Simulation summary

Compound  Space group  Theory  Result
ErCoGe  P-62m  r2SCAN  heat of formation -0.64 eV per atom
Fe6HSi6  #4  r2SCAN  bulk modulus 220 GPa
Al3Si2  #51  r2SCAN  density 2.56 g/cc; decomposition energy ΔEd (compound minus competing phases) 89 meV per atom; cohesive energy per atom 3.94 eV per atom; density of states at the Fermi energy 0.28 per eV per atom
ordered Bi2Te2.5S0.5  #166  HSE06  calculated Eg (direct) 0.70 eV
Cu5Be2Si2BS10  I-4  r2SCAN  density 3.74 g/cc; decomposition energy ΔEd (compound minus competing phases) 18 meV per atom; cohesive energy per atom 4.27 eV per atom
MnNiO6Tl2  #14  r2SCAN+U  density 9.34 g/cc; decomposition energy ΔEd (compound minus competing phases) 25 meV per atom
F5HgLu  #176  PBE0  heat of formation -2.99 eV per atom
CoBO3  R-3c  r2SCAN+U  volume 7.8 Å³/atom